First-principles data

YGa2Al3N6 [P3m1], +1% biaxial strain in the (11-20) plane by HSE06@PBE -> calculated band gap 3.2 eV
SnTiBa₂O₆ [Pmm2, orthorhombic], at 9 GPa by GLLB-SC -> calculated band gap 4.4 eV
MoHfN₂ [P-6m2, hexagonal], under biaxial strain of -2% in the (0001) plane by r²SCAN -> calculated band gap 0.0 eV
WMoTe4, sheet by HSE06 -> calculated band gap 1.6 eV